DFT results

α-quartz SiO2(10-10) surface with 7.6 vicinal silanols/nm², band of the bend of OH bonded to Hf and Si (mixed with the Si-O stretch of O bonded to Hf and Si; the higher in wavenumber of 2 such; one mode per cell) at the reacting site after the step O-H* + HfCl4 → O-HfCl3* + HCl, lateral cell size 1.3 nm²; rev-vdW-DF2 (remark: not checked against measurements; the product may have lower forms); infrared intensity (per cell, field normal to the surface): 200 km/mol